According to r2SCAN meta-GGA, cristobalite-type boron arsenate (space group I-4) has a rms displacement along one axis at 0 K (B) of 0.051 Å, a rms displacement along one axis at 0 K (As) of 0.034 Å and a rms displacement along one axis at 0 K (O) of 0.055 Å. According to r2SCAN meta-GGA, Bi2TiO5 (space group Pnma) (remark: has imaginary modes) has a highest polar longitudinal frequency of 844 cm-1. According to r²SCAN+rVV10, tetragonal Ca$_{2}$Sb (space group I4/mmm) has a rms displacement along one axis at 0 K (Ca) of 0.056 Å and a rms displacement along one axis at 0 K (Sb) of 0.040 Å. At the r²SCAN+U level, tetragonal Gd$_{2}$NiO$_{4}$ (space group I4/mmm) shows a nearest neighbours (Ni–O) of 1.90 Å and a nearest neighbours (Gd–O) of 2.19 Å. At the r²SCAN and r²SCAN+rVV10 level, triclinic InSe$_{3}$ (space group P1) (remark: signs depend on the cell's orientation) shows a Pockels coefficient (r11) of 5.25 pm/V, a Pockels coefficient (r22) of -4.04 pm/V, a Pockels coefficient (r21) of -3.93 pm/V, a Pockels coefficient (r42) of 3.81 pm/V, a Pockels coefficient (r32) of -3.68 pm/V and a Pockels coefficient (r23) of 3.46 pm/V. At the r²SCAN+U+rVV10 and HSE06 level, monoclinic molybdenum oxytrifluoride (MoOF$_{3}$) (space group Cm) (remark: signs depend on the cell's orientation) shows a piezoelectric strain coefficient (d31) of -8.2 pC/N, a piezoelectric strain coefficient (d32) of 7.0 pC/N, a piezoelectric strain coefficient (d33) of -10.1 pC/N and a piezoelectric strain coefficient (d35) of 26.4 pC/N. According to r2SCAN meta-GGA, trigonal SrTiTeO$_{6}$ (space group P-31c) (at 600 K) has a lattice thermal conductivity (a) of 3.5 W/(m K), a lattice thermal conductivity (b) of 3.5 W/(m K) and a lattice thermal conductivity (c) of 2.0 W/(m K). According to HSE06 with spin–orbit coupling, conduction electrons in cubic ordered GaSb$_{0.125}$As$_{0.875}$ (space group F-43m) has a highest power factor over relaxation time (300 K) of 2.1 ×10¹⁰ W/(m K² s), a highest power factor over relaxation time (600 K) of 11 ×10¹⁰ W/(m K² s) and a highest power factor over relaxation time (900 K) of 28 ×10¹⁰ W/(m K² s). At the HSE06 with spin–orbit coupling level, monoclinic CdZnTeSe (space group Cc) shows a undoped Seebeck coefficient (900 K) of -623 μV/K. According to r2SCAN meta-GGA, Rh2GeAs (space group Pmc21) has a highest phonon energy of 35 meV. According to r2SCAN meta-GGA, Ba2LaO6Ru (space group R-3, no. 148) has a rms displacement along one axis at 298 K (Ba) of 0.099 Å, a rms displacement along one axis at 298 K (La) of 0.070 Å, a rms displacement along one axis at 298 K (Ru) of 0.058 Å and a rms displacement along one axis at 298 K (O) of 0.114 Å. At the r²SCAN+rVV10 level, rhombohedral Ge$_{5}$Te$_{6}$ (space group R-3m) shows a vibrational free energy (50 K) of 18 meV/atom, a vibrational free energy (100 K) of 11 meV/atom, a vibrational free energy (200 K) of -18 meV/atom, a vibrational free energy (298 K) of -59 meV/atom, a vibrational free energy (600 K) of -228 meV/atom and a vibrational free energy (1000 K) of -513 meV/atom.